PdSn$_{4}$ in Ccce, no. 68, -0.5% uniaxial strain along [001]; DFT (r2SCAN); D(E) averaged from about 0.2 eV below to about 0.2 eV above E$_{F}$ 0.333 states/eV per atom; strain energy per atom 0.184 meV per atom; uniaxial normal stress (compression negative) -0.384 GPa